DFT results

P6/mmm ThIr5(10-10) on P-421m BaTe3(100)
functional: r2SCAN+rVV10
remark: this method failed a lab check: work of separation
work of separation per unit area: 2.51 J/m^2

rhombohedral RbDyO2(10-14) with a tetragonal TiAl3(101) overlayer
functional: r2SCAN+rVV10
shortest distance across the interface: 1.82 Å
interface dipole Δ: 3.44 eV